Fm-3m ThGe(100) on P-4m2 CdZnTe2(100) [zincblende (110)]; r²SCAN+rVV10 (remark: this method failed a lab check: work of separation); work of separation 0.993 J m⁻²